DFT results

* LiAg24Sr7F48 (space group Cmm2): HSE formation enthalpy -1.92 eV/atom
* Cs2SnF4 (space group Cmcm): HSE calculated smallest direct gap 2.74 eV, calculated electronic band gap E_g with SOC included 2.70 eV
* ordered NiGe0.25Si1.75 (space group P-43m): GGA-PBEsol bulk modulus B_0 154 GPa
* VO[BO2F(OH)] (space group P-1): r2SCAN+U+rVV10 bulk modulus B_0 29 GPa
* Ir4Si3As2Te3 (space group C2): HSE bulk modulus K at the HSE06 level 158 GPa, G_HSE06 101 GPa, HSE06 Young's modulus 250 GPa
* MgBe2F6 (space group C2): r2SCAN+U, scaled to measurement photoluminescence (PL) emission energy of divalent manganese from r2SCAN with a Hubbard U correction 2.45 eV
* La7Cu16AuO32 (space group P1): r2SCAN+U maximum on-site magnetic moment 0.65 μB
* Gd8RuTa7O32 (space group C2): r²SCAN (remark: the magnetic order is undecided) net magnetization 0.06 μ_B/atom
* CsLa2SbTe2 (space group P-3m1): r2SCAN+rVV10 net magnetization 0.00 μ_B/atom
* purple plague (AuAl2) (space group Fm-3m), (100) surface: GGA-PBEsol electron work function 4.56 eV
* Bi3In2O2F11 (space group Pnma): r2SCAN+rVV10 density ρ 7.45 g/cm^3, energy relative to the most stable decomposition products 56 meV/atom, cohesive energy E_c 4.09 eV/atom
* B20 PtAl (space group P2_13), (110) facet: r²SCAN electron work function 4.65 eV
* CuPt-ordered InAs0.5P0.5: r²SCAN bulk modulus B_0 63 GPa
* LaCu16Zn8Ge7S31Br (space group Cm): B3LYP density ρ 4.14 g/cm^3, energy relative to the most stable decomposition products 38 meV/atom
* Ag2HgSnTe3S (space group Cm), (010) facet: r²SCAN (remark: on (010), C next to Ag, H to Te) dissociative chemisorption energy of CH4 with fragments on neighbouring sites at the r²SCAN level 1.72 eV
* Cd10Ga3O16 (space group R-3m): r²SCAN bulk modulus B_0 142 GPa
* Li2Ni3O2F4 (space group C2/m): r2SCAN+U shear modulus G 53 GPa, elastic modulus 133 GPa
* Nd2Zn2I (space group P63/mmc): r2SCAN+rVV10 average surface energy of the equilibrium crystal shape 0.82 J/m², area fraction of the dominant facet family in the Wulff shape 34 %, flatness of the equilibrium crystal habit 1.89, Wulff shape elongation 1, Wulff shape sphericity Ψ 0.90, E_form (5 nm NP) -0.559 eV/atom
* MoPo2O7 (space group Pmn2_1): r2SCAN+rVV10 bulk modulus B_0 33 GPa
* CsTa5W2Si14N28 (space group Pm): r²SCAN density ρ 5.36 g/cm^3, energy relative to the most stable decomposition products 40 meV/atom, cohesive energy E_c 6.31 eV/atom
* Co4Ni5Zn (space group Cmmm): r²SCAN net magnetization 1.02 μ_B/atom
* Cu2ThUN2Se2 (space group Pmma): HSE maximum on-site magnetic moment 1.65 μB, magnetization 0.00 T, ferromagnetic stabilization energy relative to the lowest competing magnetic order -2 meV per magnetic atom
* Ni2CuAl (space group Fm-3m): r²SCAN density ρ 7.67 g/cm^3, energy relative to the most stable decomposition products 24 meV/atom, cohesive energy E_c 4.56 eV/atom, DOS(E_F) 0.52 per eV per atom
* Bi2TeS2 (space group P321): rev-vdW-DF2 formation enthalpy -0.33 eV/atom